{"compound": "Ti2AlC", "space_group": "R3m", "method": "DFT-PBEsol", "remark": "without LO-TO splitting", "ω_max(Γ) [cm-1]": 668}
{"compound": "Sc2NiZn3", "space_group": "R-3m", "method": "DFT-PBEsol", "remark": "without LO-TO splitting", "ω_max(Γ) [cm-1]": 286}
{"compound": "BeCu2SiTe4", "space_group": "I-4", "method": "DFT-PBEsol", "remark": "without LO-TO splitting", "ω_max(Γ) [cm-1]": 456}
{"compound": "Zr4CN3", "space_group": "R-3m", "system": "+4.5% shear strain between [0001] and [1-100]", "method": "DFT-r2SCAN", "remark": "without LO-TO splitting", "ω_max(Γ) [cm-1]": 615}